| formula | case | functional | remark | log10 of the upper-bound first-order rate constant (s⁻¹) in the high-pressure limit at 200 °C | log10 of the upper-bound first-order rate constant (s⁻¹) in the high-pressure limit at 300 °C | log10 of the upper-bound first-order rate constant (s⁻¹) in the high-pressure limit at 400 °C |
|---|---|---|---|---|---|---|
| gas-phase reaction [InBr3]2 → 2 InBr3 | - | a collision-limit estimate on r²SCAN-D4//PBE0-D3(BJ) | not checked against measurements | 6.3 | 8.5 | 10.0 |
| gas-phase reaction Si(NMe2)(OH)3 → Si(NMe2)(OH)2 + OH | - | a collision-limit estimate on r²SCAN-D4//PBE0-D3(BJ) | not checked against measurements | -41.0 | -30.7 | -23.4 |
| gas-phase reaction Cu(nacnac)(vtms) → Cu(nacnac) + SiMe3(vinyl) | nacnac: N,N'-dimethyl-2,4-pentanediiminato, vtms: vinyltrimethylsilane | a collision-limit estimate on r²SCAN-D4//PBE0-D3(BJ) | not checked against measurements | 1.0 | 4.3 | 6.7 |
| the gas-phase reaction Hf(NH2)4 → Hf(NH2)3 + NH2 | - | a collision-limit estimate on ωB97M(2)//PBE0-D3(BJ) | not checked against measurements | -30.9 | -22.5 | -16.5 |
| the gas-phase reaction W(C6H6)(CO)3 → W(CO)3 + C6H6 | - | a collision-limit estimate on r²SCAN-D4//PBE0-D3(BJ) | not checked against measurements | -15.4 | -9.4 | -5.3 |
| gas-phase reaction ZnMe(CF3) → Zn(CF3) + Me | - | a collision-limit estimate on r²SCAN-D4//PBE0-D3(BJ) | not checked against measurements | -13.9 | -8.3 | -4.4 |
| gas-phase reaction AlMe2Br → AlMeBr + Me | - | a collision-limit estimate on CCSD(T)//PBE0-D3(BJ) | not checked against measurements | -19.9 | -13.3 | -8.6 |
| gas-phase reaction HfBr(NMe2)3 → Hf(NMe2)3 + Br | - | a collision-limit estimate on r²SCAN-D4//PBE0-D3(BJ) | not checked against measurements | -35.6 | -26.4 | -19.9 |
| gas-phase reaction AlMe2Cl(NHMe2) → AlMe2Cl + HNMe2 | - | a collision-limit estimate on r²SCAN-D4//PBE0-D3(BJ) | not checked against measurements | 4.0 | 6.5 | 8.3 |
| gas-phase reaction TaCl2(NH2)3 → TaCl2(NH2)2 + NH2 | - | a collision-limit estimate on ωB97M-V//PBE0-D3(BJ) | not checked against measurements | -19.3 | -12.7 | -8.0 |
| gas-phase reaction Ga(NH2) → Ga + NH2 | - | a collision-limit estimate on CCSD(T)//PBE0-D3(BJ) | not checked against measurements | -23.6 | -16.7 | -11.9 |
| the gas-phase reaction ZnEt → Zn + Et | - | a collision-limit estimate on PBE0-D3(BJ) | not checked against measurements | 10.4 | 11.4 | 12.0 |
| the gas-phase reaction InMe2(acac) → InMe2 + acac | acac: acetylacetonato | a collision-limit estimate on r²SCAN-D4//PBE0-D3(BJ) | not checked against measurements | -22.4 | -14.9 | -9.6 |
| gas-phase reaction Ti(NMe2)3(OSiH3) → Ti(NMe2)2(OSiH3) + NMe2 | - | a collision-limit estimate on ωB97M(2)//PBE0-D3(BJ) | not checked against measurements | -16.7 | -10.3 | -5.7 |
| the gas-phase reaction AlMe3(NCMe) → AlMe3 + MeCN | NCMe: acetonitrile | a collision-limit estimate on r²SCAN-D4//PBE0-D3(BJ) | not checked against measurements | 9.3 | 10.7 | 11.7 |
| gas-phase reaction FeCl2 → FeCl + Cl | - | a collision-limit estimate on CCSD(T)//PBE0-D3(BJ) | not checked against measurements; a ground state's spin is unsure; a large T1 diagnostic | -37.6 | -28.2 | -21.5 |
| gas-phase reaction AlCl2(acac) → AlCl2 + acac | acac: acetylacetonato | a collision-limit estimate on r²SCAN-D4//PBE0-D3(BJ) | not checked against measurements | -42.1 | -31.0 | -23.3 |
| gas-phase reaction IrCl(cod) → Ir(cod) + Cl | cod: 1,5-cyclooctadiene | a collision-limit estimate on ωB97M-V//PBE0-D3(BJ) | not checked against measurements | -32.9 | -24.1 | -18.0 |
| the gas-phase reaction SbMe2(NHMe) → SbMe2 + NHMe | - | a collision-limit estimate on r²SCAN-D4//PBE0-D3(BJ) | not checked against measurements | -5.9 | -1.6 | 1.4 |
| the gas-phase reaction Sc(nPr)Cl2 → ScCl2 + nPr | - | a collision-limit estimate on ωB97M(2)//PBE0-D3(BJ) | not checked against measurements | -12.1 | -6.5 | -2.7 |
| gas-phase reaction YMe3 → YMe2 + Me | - | a collision-limit estimate on CCSD(T)//PBE0-D3(BJ) | not checked against measurements | -12.7 | -7.5 | -3.7 |
| gas-phase reaction GeF4(NH3) → GeF4 + NH3 | - | a collision-limit estimate on CCSD(T)//PBE0-D3(BJ) | not checked against measurements | 9.8 | 11.1 | 11.9 |
| gas-phase reaction PtBr3 → PtBr2 + Br | - | a collision-limit estimate on r²SCAN-D4//PBE0-D3(BJ) | not checked against measurements; spin-orbit coupling is treated only roughly | -3.4 | -0.2 | 2.1 |
| gas-phase reaction W(CO)5(PMe3) → W(CO)5 + PMe3 | - | a collision-limit estimate on PBE0-D3(BJ) | not checked against measurements | -7.0 | -2.5 | 0.6 |